Computed values

When the etch step CH3F(g) → CH3 (on 1 Ta) + F (on 1 Ta) (CH3F breaking its C-F bond) on bare cubic TaN(100), distorted (surface area of 1.54 nm² per cell) is calculated with r²SCAN+rVV10 (remark: its electronic state is in doubt; the ideal slab's distortion is peculiar to this cell), the Bader charge of the reacting Ta atom at the transition state is 2.08 e, the Bader charge of the reacting C atom at the transition state is 0.16 e and the Bader charge of the reacting F atom at the transition state is -0.65 e.